Formula, System, Theory, Remark, Ionization energy averaged over both surfaces [eV], "Depth of the conduction band minimum below the vacuum level, averaged over both faces [eV]", Calculated E_gap (counting any surface states) [eV]
"free-standing (010)-oriented film of polar orthorhombic HfO2 (Pmn21, 6 cation layers thick)", "hkl relative to a 3.4 Å × 5.1 Å × 3.8 Å cell, unpassivated", one-shot HSE06 on r2SCAN+rVV10 orbitals and geometries, not checked against measurements; the k-mesh can miss a band edge, 9.02, 3.05, 5.96
isolated slab with 4 metal-atom layers built from bulk P42/nmc ZrO2 in the (110) orientation, "indices based on a 3.6 × 3.6 × 5.2 Å unit cell, bare surfaces, symmetry preserved", one-shot HSE06 on r2SCAN+rVV10 orbitals and geometries, not checked against measurements; keeps its phase only while its symmetry is held; the k-mesh can miss a band edge, 8.11, 3.41, 4.70